Simulation summary

## Sc2GaN3 (P-3m1), -0.75% (0001) biaxial strain
DFT (PBE) results
remark: without LO-TO splitting
highest Γ-point phonon frequency: 641 cm⁻¹

## MoNiSi (F-43m)
DFT (PBE) results
remark: without LO-TO splitting
highest Γ-point phonon frequency: 284 cm⁻¹